InGaAl2N4 (No. 82), (001) biaxial strain, ε = +1.5% by DFT (r2SCAN) -> strain perpendicular to the (001) plane -1.771 %
Al3AsSb2 (No. 119), (001) biaxial strain, ε = -2.4% by DFT (r2SCAN) -> strain perpendicular to the (001) plane 2.253 %
La4Pd3O8 (I4/mmm), +0.8% biaxial strain in the (001) plane by DFT (r2SCAN) -> strain perpendicular to the (001) plane -0.445 %
NbAg4 (No. 87), (001) biaxial strain, ε = -2% by DFT (r2SCAN) -> strain perpendicular to the (001) plane 2.843 %
ThCr2Si2-type SrCo2Si2, (001) biaxial strain, ε = +1% by DFT (r2SCAN) -> strain perpendicular to the (001) plane -1.370 %
Ni2B (I4/mcm), +2% biaxial strain in the (001) plane by DFT (r2SCAN) -> strain perpendicular to the (001) plane -1.792 %
RuCo2NiSi8 (No. 123), (001) biaxial strain, ε = +1% by DFT (r2SCAN) -> strain perpendicular to the (001) plane -1.651 %
CaPtAs2O8 (No. 12), (001) biaxial strain, ε = +2% by DFT (r2SCAN) -> strain perpendicular to the (001) plane -1.943 %
anatase-type TaNO, (001) biaxial strain, ε = -4.5% by DFT (r2SCAN) -> strain perpendicular to the (001) plane 7.075 %
GaB2N2P (No. 119), (001) biaxial strain, ε = +1.2% by DFT (PBEsol) -> strain perpendicular to the (001) plane -0.788 %
AlB2N3 (P-4m2), +1.5% biaxial strain in the (001) plane by hybrid DFT (HSE06) -> strain perpendicular to the (001) plane -0.823 %
Cd3HgTl4Cl4 (No. 121), (001) biaxial strain, ε = +2.4% by DFT (r2SCAN) -> strain perpendicular to the (001) plane -1.973 %
ordered AlAs0.5Sb0.5 (No. 122), (001) biaxial strain, ε = -1.2% by DFT (r2SCAN) -> strain perpendicular to the (001) plane 1.137 %
WCo3Al2 (No. 123), (001) biaxial strain, ε = -0.75% by DFT (r2SCAN) -> strain perpendicular to the (001) plane 0.637 %
chalcopyrite CuBSe2 (No. 122), (001) biaxial strain, ε = +1.5% by DFT (r2SCAN) -> strain perpendicular to the (001) plane -1.627 %
CaSnS2 (P4/mmm), +1.5% biaxial strain in the (001) plane by DFT (r2SCAN) -> strain perpendicular to the (001) plane -0.442 %
Sc2Te (I4/mmm), -3% biaxial strain in the (001) plane by DFT (r2SCAN) -> strain perpendicular to the (001) plane 2.239 %
Al4NPAs2 (No. 111), (001) biaxial strain, ε = +2% by hybrid DFT (HSE06) -> strain perpendicular to the (001) plane -1.979 %
Hf2Ge (No. 140), (001) biaxial strain, ε = -2% by DFT (r2SCAN) -> strain perpendicular to the (001) plane 1.094 %
Cs2MoOF5 (No. 107), (001) biaxial strain, ε = -3.6% by hybrid DFT (HSE06) -> strain perpendicular to the (001) plane 3.896 %
BaCaIn2Al2Te8 (No. 89), (001) biaxial strain, ε = -2% by DFT (r2SCAN) -> strain perpendicular to the (001) plane 0.811 %
cadmium gallate (No. 111), (001) biaxial strain, ε = -1.2% by DFT (r2SCAN) -> strain perpendicular to the (001) plane 1.125 %
In3BN2P2 (P-4m2), +1.5% biaxial strain in the (001) plane by DFT (r2SCAN) -> strain perpendicular to the (001) plane -1.463 %
Rb2MnI4 (I4/mmm), -2.25% biaxial strain in the (001) plane by hybrid DFT (HSE06) -> strain perpendicular to the (001) plane 1.667 %
Mg2AgAlSe4 (No. 121), (001) biaxial strain, ε = +2.4% by DFT (r2SCAN) -> strain perpendicular to the (001) plane -3.631 %
TiSi4C5 (No. 82), (001) biaxial strain, ε = +1.2% by DFT (r2SCAN) -> strain perpendicular to the (001) plane -1.072 %
NH4At (No. 44), (001) biaxial strain, ε = -1% by DFT (r2SCAN) -> strain perpendicular to the (001) plane 0.944 %
Cu3AgCl4 (I-42m), +1.6% biaxial strain in the (001) plane by hybrid DFT (HSE06) -> strain perpendicular to the (001) plane -2.656 %
SnSi2 (No. 119), (001) biaxial strain, ε = +1% by DFT (r2SCAN) -> strain perpendicular to the (001) plane -0.804 %
BaGeAs2O8 (No. 12), (001) biaxial strain, ε = -1% by DFT (r2SCAN) -> strain perpendicular to the (001) plane 0.541 %
TaFePtPd (No. 119), (001) biaxial strain, ε = +2% by DFT (r2SCAN) -> strain perpendicular to the (001) plane -2.231 %
tin monoxide (No. 31), (001) biaxial strain, ε = -2% by r²SCAN+rVV10 -> strain perpendicular to the (001) plane 3.455 %